Task: estimate the r²SCAN+rVV10 result for a film of Ti5Si4(100) on WC(10-10).
Answer: W_sep 4.27 J m⁻², minimum interfacial distance 1.85 Å and contact potential V_c -1.61 eV

Q: What does r²SCAN give for orthorhombic ZnSnN2 (space group Pna21, no. 33)?
A: The mean atomic volume is 13 A^3/atom.

Task: estimate the r²SCAN+rVV10 result for a film of Co2AlSi2(11-20) on Ca3AsN(100) (remark: this method failed a lab check: work of separation).
Answer: W_sep 1.39 J m⁻²

Q: What does r²SCAN+rVV10 give for Fm-3m Ir(100) on Pnma NiSi(001)?
A: The W_sep is 5.13 J m⁻², the minimum interfacial distance is 2.30 Å and the contact potential V_c is 1.11 eV.

Q: What does r²SCAN+rVV10 give for a film of MgAl2Se4(0001) on RbLaO2(10-11), lattice match 2?
A: The W_sep is 0.178 J m⁻², the minimum interfacial distance is 3.32 Å and the interfacial dipole shift is 0.623 eV.

Q: What does r²SCAN+rVV10 give for a film of MgO(100) on Cu2ZnSnSe4(100)?
A: The W_sep is 0.206 J m⁻², the minimum interfacial distance is 2.97 Å and the interfacial dipole shift is 0.0150 eV.

Q: What does r²SCAN+rVV10 give for a film of AlGaAs2(112) [zincblende (110)] on hexagonal GaN(11-20)?
A: The W_sep is 1.36 J m⁻², the minimum interfacial distance is 1.89 Å and the interfacial dipole shift is 0.0843 eV.

Q: What does r²SCAN+rVV10 with HSE06 band edges give for Re(0001) deposited on tetragonal GeO2(100), lattice match 3 (remark: this method failed a lab check: a barrier's change between two metals on one substrate)?
A: The φ_Bn is 0.102 eV and the φ_Bp is 3.65 eV.

Task: estimate the a dielectric-dependent hybrid + SOC result for the β-In0.25Ga1.75O3/β-Al0.25In0.25Ga1.5O3 interface (substrate: β-In0.25Ga1.75O3(001)).
Answer: band offset CBM(second layer) − CBM(first layer) 0.151 eV, calculated band gap E_g of the first layer 4.74 eV and calculated band gap E_g of the second layer 4.85 eV

Q: What does r²SCAN+rVV10 with HSE06 band edges give for monolayer antimonene in contact with Ta2Se (remark: this method failed a lab check: a barrier's change between two contacts, against spectra)?
A: The φ_Bn is 0.545 eV and the φ_Bp is 0.924 eV.

Task: estimate the r²SCAN+rVV10 with HSE06 band edges result for Ba2BiSbO6(11-20) on top of BaSnO3(110).
Answer: band offset VBM(film) − VBM(substrate) 1.70 eV and band offset CBM(film) − CBM(substrate) 1.82 eV

Task: estimate the r²SCAN+rVV10 with HSE06 band edges result for La2Zr2O7(110) on top of ScNiBi(110).
Answer: band offset VBM(film) − VBM(substrate) -4.21 eV and band offset CBM(film) − CBM(substrate) 1.14 eV

Task: estimate the r²SCAN with hybrid band edges result for amorphous Al0.5Er0.5O1.09N0.27 on top of GaN (remark: a learned potential made the glass; 4f levels left out).
Answer: valence band offset (barrier for holes) 0.572 eV

Q: What does r²SCAN+rVV10 with HSE06 band edges give for In(001) deposited on PtS(101) (remark: this method failed a lab check: a barrier's change between two metals on one substrate)?
A: The φ_Bn is 0.707 eV and the φ_Bp is 0.859 eV.

Q: What does r²SCAN+rVV10 with HSE06 band edges give for K2PtCl4(100) on top of GaAs(111)B?
A: The band offset VBM(film) − VBM(substrate) is -1.78 eV and the band offset CBM(film) − CBM(substrate) is -0.0115 eV.

Task: estimate the r²SCAN+rVV10 result for a film of YIr2(111) on TiSi2(001) (Fddd).
Answer: W_sep 3.89 J m⁻², minimum interfacial distance 2.37 Å and contact potential V_c -0.0766 eV